Formula & Symmetry & Theory & Enthalpy of formation [eV/atom] \\
\hline
CaPdGeO5 & C2/c & r2SCAN & -1.7 \\
KLiPuBr6 & P-31c & r2SCAN+U & -1.7 \\
α-CsSO2F & - & r2SCAN & -1.9 \\
Pd5Pt2Zn2 & Cc & r2SCAN & -0.3 \\
Li4VTe3O12 & P2 & r2SCAN & -1.7 \\
SrCuPdF6 & P312 & r2SCAN & -2.4 \\
TiPdCuZn & F-43m & r2SCAN & -0.4 \\
CaRhPt2B & P4/mmm & r2SCAN & -0.7 \\
RbOsO4 & I41/a & r2SCAN & -1.4 \\
CaCrO(AsO4) & C2/c & r2SCAN+U & -2.3 \\
Eu2Mg(BO3)2 & C2/m & r2SCAN & -3.0 \\
KNa2GdI6 & C2 & r2SCAN+rVV10 & -1.6 \\
La4PdGe3 & Pmm2 & r2SCAN & -0.9 \\
FeZr6N4 & Cmcm & r2SCAN & -1.5 \\
Mo2FePt & Pmmm & r2SCAN & 0.0 \\
SrRuF6 & P-1 & r2SCAN & -2.9 \\